Crystal & System & Method & Remark & Result \\
\hline
wz-AlN:Sr,Ti with 8.33% Sr and 8.33% Ti as percentages of all cation sites & stress-free, one quasi-random Al40Sr4Ti4N48 cell, lowest unconstrained path found for polarization reversal in 48 formula units & HSE06 on r²SCAN+rVV10 geometries & not checked against measurements & polarisation switching barrier 71.2 meV per formula unit \\
polar orthorhombic (Pca21) HfO2 with Sc on 6.25% of the cation sites and compensating vacancies on 1.56% of the O sites & (111) film at -3% biaxial strain, one quasi-random Hf30Sc2O63 cell, uniform polarization reversal with the polar and spacer layers swapping roles & r²SCAN+rVV10 & not checked against measurements & polarisation switching barrier 53.9 meV per formula unit; total energy change on polarization reversal with the dopant configuration frozen 17.3 meV per formula unit; ½ΔP on switching, c-axis component 56.5 μC/cm2; out-of-plane component of the spontaneous polarization (Ps) 34.0 μC/cm2 \\
polar orthorhombic (Pca21) Hf0.5Zr0.5O2 with N on 1.56% of the anion sites and F on 1.56% of the anion sites & stress-free, one quasi-random Hf16Zr16O62NF cell, uniform polarization reversal with oxygen crossing the cation planes, through Pbcm & DFT-LDA & not checked against measurements & polarisation switching barrier 145.4 meV per formula unit; total energy change on polarization reversal with the dopant configuration frozen 2.4 meV per formula unit; ½ΔP on switching, c-axis component 66.2 μC/cm2 \\
wurtzite Zn₀.₆₇Mg₀.₃₃O:Ge with 4.17% cation-site substitution and 4.17% of cation sites vacant for charge compensation & stress-free, one quasi-random Zn28Mg16Ge2O48 cell, lowest unconstrained path found for polarization reversal in 48 formula units & r2SCAN meta-GGA & not checked against measurements & polarisation switching barrier 25.5 meV per formula unit \\